Ti2TaC3 in P-3m1 | DFT-PBEsol | ΔEf: -0.9 eV per atom
In2Rh in Fm-3m, cubic | DFT (LDA) | elastic tensor component C44: 32.90 GPa | polycrystalline Poisson's ratio ν (Hill average): 0.375 | polycrystalline longitudinal sound velocity: 4.198 km s⁻¹ | polycrystalline shear wave velocity: 1.877 km s⁻¹ | θD^el: 231.9 K